First-principles data

Formula  System  Theory  Si-Br distance at the transition state (a bond that the reaction forms) [Å]  Si-H distance at the transition state (a bond that the reaction forms) [Å]  Scissile Br–H bond length in the transition structure [Å]  TS bond distance of the Si–Si bond cleaved in the reaction [Å]  Lower limit on the imaginary-mode frequency ν$_i$ at the saddle point [cm⁻¹]
Si(110), with one H on each top Si atom  etch step (*Si)(*SiH)SiBr2 + HBr(g) → (*Si)SiBr3 + *SiH2 (HBr breaking the Si-Si chain bond; once the site has reacted with 1 HBr), 1.25 nm² cell  r2SCAN+rVV10  3.06  1.68  2.10  2.80  444